DFT results

Task: estimate the HSE06 result for the complex formed by a W-for-Hf substitution and a vacancy on the Hf sublattice in m-hafnium(IV) oxide (in its lowest form at each charge) (remark: the supercell may bias an open shell's anisotropy; not checked against measurements).
Answer: strain derivative of the defect formation energy, dE_f/dε, for biaxial tension in the (001) plane, q = -3, EF at the VBM -165 meV/% and linear coefficient of E_f(ε) for uniaxial stress in the [100] direction, ε > 0 in tension, charge state -3, εF at the VBM -137 meV/%